Calculated properties

ZrTiSi₂ [Pmmm, No. 47], under 3 GPa pressure by PBE => volume 16.0 Å³ per atom
MgCd3O4 [P3m1], +0.5% uniaxial strain along [0001] by LDA => volume 14.7 Å³ per atom